Within DFT-r2SCAN, YMgGaS4 (space group Imma) is found to have a m_e* of 0.24 m0.

Ba4EuPt3O12 (space group C2/m) was studied in DFT-r2SCAN, where its (ρλ)_max (worst transport axis) equals 171 ×10⁻¹⁶ Ω m² and its degree of spin polarization of the current equals 99 %.